DFT results

PdCl2 (Pnnm) by PBE -> volume per atom 32.3 Å3/atom
BiLaS3 (Pnma, #62) by HSE06+D3 -> volume per atom 23.1 Å3/atom